Calculated properties

## hydrogen-terminated Si(001)-2×1 surface, reaction GeCl2(g) + H* → GeHCl2* (insertion in a surface bond) at a surface Ge atom next to Si, lateral cell size 2.36 nm²
transition-state theory on HSE06-D3(BJ)//r2SCAN+rVV10 results
remark: not checked against measurements
log10 of the gas-surface reaction rate per available site (s⁻¹) at a reactant partial pressure of 1 Torr and 400 °C: -2.6
log10 of the gas-surface reaction rate per available site (s⁻¹) at a reactant partial pressure of 1 Torr and 600 °C: -1.7
log10 of the gas-surface reaction rate per available site (s⁻¹) at a reactant partial pressure of 1 Torr and 800 °C: -1.1
log10 of the gas-surface reaction rate per available site (s⁻¹) at a reactant partial pressure of 1 Torr and 1000 °C: -0.6
log10 of the first-order rate constant in s⁻¹ for barrier crossing from the adsorbed state at 400 °C: 3.4
log10 of the first-order rate constant in s⁻¹ for barrier crossing from the adsorbed state at 600 °C: 5.4

## aqueous [Co(C6H4O2)2]²⁻, distorted tetrahedral, quartet, ligand bound by 4 phenolic O; ligand, in any protonation state: catecholate
ωB97M-V/SMD//B3LYP-D4 with no outer waters results
IAO partial charge of Co: 1.35 e
mean intrinsic atomic orbital charge per catecholate ligand: -1.67 e
net spin population (α − β) on Co: 2.73

## low-density amorphous structure of InGaZnO4 at 4.75 grams per cubic centimetre, O atom (bonded to 3 In and 1 Ga at 1.87 to 2.42 Å), quenched sample no. 1, free of defects
HSE06 on r2SCAN geometries results
remark: such values missed their lab check; a learned potential made the glass
C_Q(¹⁷O): 5.24 MHz

## uncovered (0001) face of ruthenium, C atom (in C6H13S; bonded to 3 H and C) of reacted HexSH (split into C6H13S (on Ru) and H (on Ru)), adsorbed at a surface density of 0.99 × 10¹⁴ per cm²
PBEsol ΔSCF on r2SCAN+rVV10 geometries results
remark: its lab check passed, but had no case like this; other products may be lower
C 1s core-level binding energy relative to EF (calibrated against one experimental peak): 284.33 eV

## dissociative electron attachment to gas-phase LaCl2(NCO) yielding Cl⁻ and LaCl(NCO)
PBE0-D3(BJ)//ωB97X-D3(BJ) results
remark: not checked against measurements
thermodynamic threshold (T = 0 K): 1.73 eV

## CH3CH2CHC(a) → CH3CHCHC(a) + H(a) on the Ni(111) facet
rev-vdW-DF2 results
remark: not checked against measurements
reaction energy with each species adsorbed separately: 0.09 eV

## amorphous Ga-Zn oxide (Ga:Zn = 1:1), H atom (neighbours Zn at 2.05 Å (which has 3 O); nearest O at 2.64 and 2.89 Å; H at 0.764 Å) at an O vacancy holding two H (charge +1; as H2; the missing O was bonded to 2 Ga and 2 Zn; nearest metals Ga at 1.9 Å, Zn at 2.4 Å, Zn at 3.0 Å, Zn at 3.0 Å and Ga at 3.1 Å)
DFT (r2SCAN) results
remark: a learned potential made the glass; this form is never the stable one in HSE06
s-like net spin within the atom's PAW radius: -0.002 electrons

## gas-phase dissociative electron attachment e⁻ + Me2S → SMe⁻ + CH3, parent molecule: dimethyl sulfide
r2SCAN-D4//ωB97X-D3(BJ) results
remark: not checked against measurements
thermodynamic threshold (T = 0 K): 1.15 eV

## HfO2 layer on the (001) surface of silicon, Si atom (bonded to 1 O at 1.61 Å and 3 Si at 2.35 to 2.40 Å; 0.5 Å into the Si from the interface) in a stack
hybrid DFT (HSE06) results
remark: one small model of the interface
IAO-derived net atomic charge q(Si) in the ground state: 0.63 e

## CuAu-I ordered InGaAs2 (P-4m2), As on In's site, net spin 0 μB at charge +2 and 1 μB at charge +1
HISS results
ΔQ in the one-dimensional configuration coordinate diagram (+2/+1): 2.20 amu^½ Å
max. atomic displacement, +2/+1: 0.10 Å

## the reaction CHNH2* → CHNH* + H* on Ir(111)
rev-vdW-DF2 results
remark: not checked against measurements
reaction energy with each species adsorbed separately: 0.12 eV

## h-BN, titanium interstitial (Ti_i)
hybrid DFT (HSE06) results
remark: a lower state may be missing; this method missed its lab check on levels
zero-phonon line (ZPL) for electron capture at q = +2: 3.90 eV
Franck–Condon shift for electron capture at charge +2: 0.30 eV
average phonon energy ⟨ħω⟩ for electron trapping at a defect of charge +2: 133 meV
Huang–Rhys factor S (lower bound, electron capture, q = +2): 2.3
classical barrier for electron capture by multiphonon emission at a center of charge +2: 10.70 eV
free-to-bound emission peak (radiative electron capture, initial q = +2): 3.60 eV

## perovskite SrTiO3, (111) film at -2% biaxial strain, space group P-1
r2SCAN+rVV10 results
remark: not checked against measurements
effective coordination number (ECoN) of Ti: 6
Δr_max(Ti) from the ideal site: 0.00 Å
Δr_max(O) from the ideal site: 0.18 Å

## CHCCHCC adsorbed on the Mo(110) surface
RPBE//rev-vdW-DF2 results
remark: the same calculation in rev-vdW-DF2 missed its lab check
reaction energy of formation from gaseous CH4 and gaseous H2: 5.71 eV

## zincblende GaAs (F-43m), sodium interstitial (Na_i), most stable configuration on the diffusion path
DFT (r2SCAN) results
remark: this method missed its lab check
principal value of the isotropic elastic dipole tensor, P, for q = +1 and EF = E_VBM (positive = expansive): 7.5 eV

## Si44N62H26 model of a-SiN:H with 20% hydrogen content, reaction Si-H + HBr → Si-Br + H2 of one molecule with one Si-H bond, r(Si–H) = 1.48 Å, one bond selected for low E_product, attacked Si CN = 1 (H) + 3 (N), leaving H CN = 1 (Si)
r2SCAN+rVV10 results
remark: barely checked against measurements; the glass is a bond-switching model; probably about 0.2 eV too low, to judge by coupled cluster on molecules
reaction barrier measured from the free molecule and the empty glass: 0.90 eV
E_act with respect to the molecule's most favorable state next to the bond: 1.62 eV

## GeSi3 (P-4m2), rhenium incorporated on the silicon sublattice (Re_Si), ordered alloy, 1c site with 4 Si nearest neighbors at an average distance of 2.36 Å
DD-RSH-CAM results
minimum Re–Si interatomic distance in charge state 0: 2.36 Å
displacement of Re from the lattice site in charge state 0: 0.03 Å
minimum Re–Si interatomic distance in charge state -1: 2.33 Å
displacement of Re from the lattice site in charge state -1: 0.02 Å

## rearranged bare (010)-oriented beta-Ga2O3 surface after adsorbing 20.4 × 10¹⁴ H atoms/cm², reaction 1/2 H2(g) → H(surface), A = 1.37 nm² per surface cell
rev-vdW-DF2//r2SCAN+rVV10 results
remark: not checked against measurements; a rebuilt layer, which a real surface needn't reach
average reaction energy from zero to this coverage: -0.19 eV
mean energy of reaction for raising the coverage from 14.6 per nm² to this value: 0.21 eV

## clean Si(111)-2×2 with adatoms, band of the Si-H stretch of SiH bonded to three Si (one mode per cell) at the reacting site after the step GeH4(g) → GeH3* + H* (at an adatom and the nearest rest atom (bare Si and bare Si)), A_cell = 1.5 nm²
DFT (PBEsol) results
remark: the product may have lower forms
mean length of the bonds involved in the stretch: 1.508 Å

## deprotonation of [NbO(OH)(H2O)4]²⁺ in water to give [NbO(OH)2(H2O)3]⁺ and H⁺
DLPNO-CCSD(T)/CBS//B3LYP-D4 plus ωB97M-V/SMD solvation with no outer waters and a literature proton hydration energy results
remark: the same calculation in ωB97M-V/SMD missed its lab check; the method's mean absolute error on like measurements is 4.4 log units
pK_a at 25 °C: -7.2

## clean In-adatom InN(0001)-(2×2) surface, neutral O atom on N's site, lateral cell area of 1.30 nm²
HSE06-D3(BJ)//r2SCAN+rVV10 results
remark: r2SCAN+rVV10 missed its lab check; the polar slab has an unscreened field
segregation energy from the 6th to the 2nd atomic layer, negative if favorable: -0.97 eV
ΔE_seg (L6 → L4), <0 favourable: -0.19 eV

## Zr5AlPb3 (P63/mcm), r2SCAN structure
DFT (PBEsol) results
ρλ along the a axis at constant λ: 42.1 ×10⁻¹⁶ Ω m²
ρ₀λ product along c (constant mean free path approximation): 11.9 ×10⁻¹⁶ Ω m²
resistivity scaling figure of merit ρλ (constant-λ approximation, from orientation-averaged σ): 22.8 ×10⁻¹⁶ Ω m²

## reaction Ir(C2H4)2(Cp)* + H* → Ir(C2H4)2* + CpH* on Si-terminated IrSi(011) (axes b < a < c)
RPBE//rev-vdW-DF2 results
remark: an adsorbed state has a lower form, perhaps behind a barrier; the path may rise further; only an estimate, as no saddle converged
activation energy Ea (reference: reactants adsorbed separately): 1.34 eV

## the reaction CH3C(CH3)NCCHN* → CH3C(CH2)NCCHN* + H* on Al/Co-terminated CoAl(110)
RPBE//rev-vdW-DF2 results
intrinsic activation energy of the surface step, from the adsorbed reactant: 1.17 eV